[MS1] Pb3ZnSTeSe2 in Amm2 (remark: doubtful: the cell and its end members may not have kept one structure): E_mix (ref. Pb3ZnSTe3 and Pb3ZnSSe3, both Amm2) = 25.37 meV/atom